bare SnO$_{2}$(110) in the rutile structure, ordered monolayer of the phosphonic acid C7H9O3P (R-PO(OH)2 → RPO3H* + H*, R = benzyl, H* on a surface anion), surface density 3.11 molecules per nm², 2 in each cell
functional: rev-vdW-DF2
remark: this kind of calculation missed its lab check; sensitive to the slab's thickness; such tilts were far too large; a proton has passed between the heads, so the equation gives their average form
avg. tail tilt vs. surface normal: 55 degrees